First-principles data

solid Os(C9H12)(acac)2 (C9H12 has SMILES C1=CC2CC=CC(C1)C2), molecular crystal, space group P-1, 2 formula units per primitive cell, hypothetical packing copied from the Ru analogue by r2SCAN-D4//rev-vdW-DF2 (remark: the same calculation in rev-vdW-DF2 missed its lab check on differences between like compounds; melting and decomposition are ignored; this method overstates metal-organics' vapor pressures, on average over tenfold) => decimal logarithm of the saturated vapour pressure in Pa at 25 °C -2.9, decimal logarithm of the saturated vapour pressure in Pa at 125 °C 2.3, decimal logarithm of the saturated vapour pressure in Pa at 175 °C 4.0, decimal logarithm of the saturated vapour pressure in Pa at 225 °C 5.3, equilibrium sublimation temperature at p = 1 Torr 394 K
the reaction CH3CHCH2* → CH3CHCH* + H* on Al/Ru-terminated RuAl(110) by harmonic transition-state theory on r2SCAN+rVV10//rev-vdW-DF2 (remark: the same calculation in rev-vdW-DF2 missed its lab check on barriers; the slab's lower magnetic state isn't used) => log₁₀ of the forward rate constant k_f (s⁻¹) at 200 °C 11.5, log₁₀ of the forward rate constant k_f (s⁻¹) at 300 °C 11.8, log₁₀ of the forward rate constant k_f (s⁻¹) at 400 °C 12.1, log₁₀(k_−1/s⁻¹), reverse step, per site with θ = 1 for each reacting adsorbate, T = 300 °C 8.1, log10 of the reactive sticking probability at 300 °C 0.0
rhombohedral LAO, Sr substituting for La (Sr_La), charge -1, atom: Al with 6 O at 1.89 to 1.92 Å, 3.3 Å from the defect by HSE06 ΔSCF on r2SCAN geometries (remark: such values missed their lab check, which had only other elements) => Al 2p core-electron binding energy shift (ΔCEBE) relative to the pristine lattice -0.10 eV
non-crystalline GeSe2, reaction Se-Se + H2S → Se-SH + H-Se of one molecule with one Se-Se bond, at one 2.35 Å bond picked as typical, with the attacked Se bonded to 1 Se and 1 Ge, and the leaving Se to 1 Se and 1 Ge at an angle of 94° to the bond by r2SCAN+rVV10 (remark: barely checked against measurements; a learned potential made the glass; probably about 0.2 eV too low, to judge by coupled cluster on molecules; the highest of 2 saddles; leaves out any barrier to the bond's final parting; a higher saddle may lie on the way) => transition state energy E_TS (referenced to the free gas and pristine glass) 1.19 eV, activation energy E_a from the lowest-energy pre-reaction state at the bond 1.53 eV
rhombohedral InGaZnO4 (R3m) with Sb substituting for 25% of the Zn (3.1×10²¹ dopants per cm³), crystal with Ga and Zn in separate layers, periodic array of neutral dopants, at the undoped r2SCAN lattice, site symmetry 1, no spin-orbit coupling by HSE06 on r2SCAN geometries (remark: not checked against measurements; the host is distorted throughout the cell; another form is close in energy, and other methods may prefer it; the valence band edge is ill-defined) => computed mean energy of the in-gap dopant band (VBM = 0) 1.24 eV, computed E_min − E_VBM for the impurity band in the gap 0.65 eV, computed upper edge of the in-gap impurity band relative to the VBM 1.40 eV, occupancy of the in-gap impurity band 100 %, projection of the in-gap impurity band onto the Sb atom 31 %, total projected weight of the in-gap impurity states on Sb's neighbors 52 %
4H-silicon carbide (space group P63mc), Mg-B pair (Mg_Si–B_Si), 4H polytype, charge +1, spin 1, on the quasi-cubic site of Si and the quasi-cubic site of Si, about C1 symmetry, nucleus: C with 3 Si at 1.86 to 1.87 Å and 1 Mg at 2.19 Å, 3.37 Å from the atom with the most spin by HSE06 hybrid DFT => smallest-magnitude principal value of the ¹³C hyperfine tensor 2.48 MHz, A(¹³C) principal value (second largest in magnitude) 3.80 MHz, principal ¹³C hyperfine coupling constant of largest magnitude 64.0 MHz, core spin-polarisation contribution to the ¹³C Fermi contact term -23.9 MHz
cubic boron nitride, Ir substituting for B (Ir_B) by HSE06 hybrid DFT => closest iridium–nitrogen distance, charge state +2 1.82 Å, distance of the Ir atom from the lattice site, charge +2 0.03 Å, closest iridium–nitrogen distance, charge state +1 1.85 Å, distance of the Ir atom from the lattice site, charge +1 0.09 Å, closest iridium–nitrogen distance, charge state 0 1.88 Å, distance of the Ir atom from the lattice site, charge 0 0.00 Å
indium gallium oxide (amorphous, 2 In per 1 Ga), O atom (of a hydroxyl; neighbours Ga at 1.94 Å (which has 5 O), In at 2.26 Å (4 O), In at 2.50 Å (6 O); H at 0.983 Å; 0.98 Å from the defect) at interstitial H (charge -1; as a hydroxyl; nearest metals Ga at 2.5 Å, In at 2.7 Å, In at 2.8 Å, In at 3.0 Å and In at 3.1 Å) by LAK ΔSCF on r2SCAN geometries (remark: a learned potential made the glass; it may ionize in a larger cell; metals trap two of the electrons, and in HSE06 such forms are almost never as stable as charge +1; includes a lasting rearrangement of the glass; without the cell's charged background, about 0.2 eV higher per unit of positive charge) => E_B(O 1s) − ⟨E_B(O 1s, defect-free film)⟩ 0.88 eV
hexagonal tantalum disilicide (space group P6222), free-standing (10-10) slab, 1.2 nm thick,, 17 atomic layers, both faces Si-terminated and cut 0.66 Å above the next Si layer by RPBE on rescaled r2SCAN geometries => g(E_F), electronic density of states per atom at the Fermi level 0.565 states/(eV atom)
tetragonal titanium trialuminide (space group I4/mmm), free-standing (112) slab, 2.28 nm thick,, D022 structure, 10 atomic layers, 300 K, current along [11-1] by r2SCAN meta-GGA (remark: not checked against measurements; magnetic here, unlike the bulk, perhaps spuriously; functionals differ widely on its moments) => ballistic conductance per unit width at E − E_F = -0.2 eV 12.1 G₀/nm, ballistic conductance per unit width at E − E_F = -0.1 eV 11.1 G₀/nm, ballistic conductance per unit width at E − E_F = +0.1 eV 9.77 G₀/nm, ballistic conductance per unit width at E − E_F = +0.2 eV 9.39 G₀/nm
non-crystalline La2Si2O7, one Kr atom by PBE0-D3(BJ) on r2SCAN+rVV10 geometries (remark: not checked against measurements; a learned potential made the glass; in some cells a lower path may be missing, or the top is approximate, as no saddle converged, or what the saddle joins is unconfirmed, or one of the path's saddles is unconfirmed, so the barrier may be too low, or the energy may include a settling of the glass, or the gas only turns or shifts at the saddle) => 5-cell median of the bottleneck energy on the easiest permeation path through the glass, relative to the permeant in vacuum 3.43 eV
m-zirconium dioxide, F-La pair (F_i–La_Zr), charge -2, atom: F with 3 Zr at 2.25 to 2.81 Å, 8 O at 2.38 to 2.87 Å and 1 La at 2.48 Å, part of the defect by HSE06 ΔSCF on r2SCAN geometries (remark: such values missed their lab check, which had only other elements) => F 1s core-level binding energy shift relative to substitutional F on the O site in charge state +1 -1.95 eV
A-lanthana, vacancy-Hf pair (V_La–Hf_La), charge -1, spin 1/2, about C1 symmetry, nucleus: La with 7 O at 2.35 to 2.77 Å, 2.5 Å from the atom with the most spin by r2SCAN on HSE06 geometries (remark: this charge is never the stable one; not fully relaxed; the isotropic part lacks core polarization) => isotropic hyperfine constant a_iso of ¹³⁹La 45.7 MHz, anisotropic ¹³⁹La hyperfine coupling constant b (A∥ = a + 2b) 18.0 MHz
Al(C2H5)3 on Al/Co-terminated CoAl(110) with 4.4 preadsorbed C2H5 per nm², 0.91 nm² cell by optB88-vdW//rev-vdW-DF2 (remark: the same calculation in rev-vdW-DF2 missed its lab check on clean surfaces; an adsorbed state may be short-lived; it may split as it lands; it binds differently on the clean surface) => change in adsorption energy relative to the clean surface (positive = weaker binding) 0.73 eV
transition state of the gas-phase protolysis Al(CH3CH(CH3)O)(CH3)2 + CH3OH → Al(CH3CH(CH3)O)(CH3O)(CH3) + CH4, singlet path by ωB97X-D3(BJ) => H-C distance (forming bond) 1.47 Å, H–C Mayer bond order (forming bond) 0.39
the gas-phase oxidative addition Mo(EtCp)2 + SiH4 → MoH(EtCp)2(SiH3) by transition-state theory with Eckart tunneling on PBE0-D3(BJ)//ωB97X-D3(BJ) (remark: the same calculation in ωB97M-V missed its lab check on rates; spin-contaminated; needs a change of spin, so may be far slower; another path, which needs no crossing of spins, may set the rate; may be far slower at low pressure) => log10 of the high-pressure-limit rate constant (cm³ molecule⁻¹ s⁻¹) for the singlet pathway at 100 °C -19.0, log10 of the high-pressure-limit rate constant (cm³ molecule⁻¹ s⁻¹) for the singlet pathway at 200 °C -17.8, log10 of the high-pressure-limit rate constant (cm³ molecule⁻¹ s⁻¹) for the singlet pathway at 300 °C -17.0, log10 of the high-pressure-limit rate constant (cm³ molecule⁻¹ s⁻¹) for the singlet pathway at 400 °C -16.4
amorphous In-Ga-Zn oxide (In:Ga:Zn = 3:2:1), O atom (bonded to 2 In, 1 Ga and 1 Zn; 3.08 Å from the defect) at an O vacancy (charge +2; the missing O was bonded to 2 In, 1 Ga and 1 Zn; nearest metals In at 2.3 Å, In at 2.3 Å, Ga at 2.3 Å, Zn at 2.4 Å and Ga at 3.6 Å) by r2SCAN meta-GGA (remark: such values missed their lab check; a learned potential made the glass; includes a lasting rearrangement of the glass) => ¹⁷O quadrupole coupling C_Q (eQV_zz/h) -3.04 MHz, quadrupolar asymmetry 0.69
gallium zinc oxide (amorphous, 5 Ga per 1 Zn), metal with a share of the trapped electrons at an O vacancy holding one H (charge -1; with two electrons trapped on metals) by LAK on r2SCAN geometries (remark: such values missed their lab check; a learned potential made the glass; some sites include a lasting rearrangement of the glass) => average absolute value of e²qQ/h (C_Q) for ⁷¹Ga at 52 such sites occupied by gallium 25.1 MHz, lowest absolute value of e²qQ/h (C_Q) for ⁷¹Ga among 52 such sites occupied by gallium 13.8 MHz, largest magnitude of the ⁷¹Ga quadrupole coupling constant C_Q over 52 sites where the metal is Ga 40.2 MHz, std. dev. (1σ) of abs(C_Q) for ⁷¹Ga over 52 sites where the atom is Ga 6.1 MHz, average magnitude of ⁷¹Ga C_Q in GaO_3 environments (38 sites) 25.7 MHz, mean ⁷¹Ga NQCC magnitude C_Q, averaged over the 7 sites bonded to 3 O and 1 H 26.3 MHz
B1 magnesium oxide, vacancy-B pair (V_Mg–B_Mg), charge -1 by r2SCAN meta-GGA (remark: such values missed their lab check, which had only other elements; the frozen core may make Mg's shifts 10 to 20% too large) => initial-state contribution to the Mg 2p XPS binding-energy shift from the pristine crystal, averaged over 2 atoms 2.6 Å from the defect centre -0.04 eV, initial-state contribution to the Mg 2p XPS binding-energy shift from the pristine crystal, averaged over 2 atoms 4.1 Å from the defect centre -0.52 eV, initial-state Mg 2p core-level binding energy shift relative to the pristine crystal for an atom 4.3 Å from the defect center 0.20 eV, initial-state Mg 2p core-level binding energy shift relative to the pristine crystal for an atom 4.6 Å from the defect center -0.47 eV
SnS2 (space group P-3m1), 1T polytype, in tension along [2-1-10], other stresses relaxed by rev-vdW-DF2 (remark: past the first instability in r2SCAN+rVV10) => true stress σ at a tensile strain of 17.5% 9.60 GPa, true stress σ at a tensile strain of 20% 10.1 GPa, true stress σ at a tensile strain of 22.5% 10.4 GPa, true stress σ at a tensile strain of 25% 10.6 GPa, true stress σ at a tensile strain of 27.5% 10.7 GPa, true stress σ at a tensile strain of 30% 10.6 GPa
indium gallium oxide (amorphous, 1 In per 5 Ga), O atom (bonded to 1 In and 2 Ga; 2.56 Å from the defect) at interstitial H (charge -1; as H on metal; nearest metals Ga at 1.7 Å, In at 1.8 Å, Ga at 2.3 Å, In at 2.8 Å and Ga at 3.6 Å) by HSE06 on r2SCAN geometries (remark: such values missed their lab check; a learned potential made the glass; usually not the lowest form at this charge) => ¹⁷O quadrupole coupling C_Q (eQV_zz/h) 6.10 MHz
SiH3SiHSiH3 adsorbed on the Ru/Si-terminated (110) facet of RuSi with CsCl-type structure at an O precoverage of 12.3 per nm², 0.97 nm² cell by RPBE//rev-vdW-DF2 (remark: the same calculation in rev-vdW-DF2 missed its lab check on clean surfaces; the surface itself rearranges; the layer rearranges into a lower form than its reference; the search may have missed a lower arrangement of the layer; may include a further rebuilding of the surface) => formation energy relative to SiH4(g) and H2(g) 0.71 eV
bare Ge(100), with buckled dimers (p(2×2)), intact adsorbed EtCOOH, coverage 0.78 per nm² by r2SCAN on r2SCAN+rVV10 geometries => change in vacuum level on adsorption (after minus before) -0.74 eV
amorphous In-Ga-Zn oxide (In:Ga:Zn = 2:1:1), O atom (bonded to 3 In and 1 Zn; 2.65 Å from the defect) at an O vacancy holding one H (charge -1; as H on metal; the missing O was bonded to 1 Ga and 2 Zn; nearest metals Zn at 1.6 Å, Ga at 1.6 Å, Zn at 2.6 Å, Zn at 2.7 Å and Zn at 3.4 Å) by r2SCAN meta-GGA (remark: not checked against measurements; a learned potential made the glass; it may ionize in a larger cell; metals trap two of the electrons, and in HSE06 such forms are almost never as stable as charge +1; without the cell's charged background, about 0.2 eV higher per unit of positive charge; with the core hole its sign may differ) => O 1s BE shift (initial state only) vs. mean O BE of the defect-free film -0.43 eV, initial-state contribution to the O 1s binding energy shift, referenced to the same atom with no defect present -0.18 eV